| Compound | System | Method | Remark | Thermochemical threshold at 0 K [eV] |
|---|---|---|---|---|
| gas-phase dissociative ionization e⁻ + SiH3(iPr) → SiH2(iPr)⁺ + H + 2 e⁻ | - | B2GP-PLYP-D3(BJ)//ωB97X-D3(BJ) | not checked against measurements | 10.78 |
| the gas-phase dissociative electron attachment e⁻ + n-Si4H10 → SiH3SiH2SiH2SiH2 + H⁻ | parent molecule: tetrasilane | r2SCAN-D4//ωB97X-D3(BJ) | not checked against measurements | 2.88 |
| gas-phase dissociative ionization e⁻ + MeC≡CMe → CH3CC⁺ (rearranged) + CH3 + 2 e⁻ | parent molecule: 2-butyne | r2SCAN-D4//ωB97X-D3(BJ) | - | 13.89 |
| gas-phase ion-pair formation e⁻ + HNEtMe → CH3NHCHCH3⁺ + H⁻ + e⁻ | parent molecule: ethylmethylamine | B2GP-PLYP-D3(BJ)//ωB97X-D3(BJ) | not checked against measurements | 8.52 |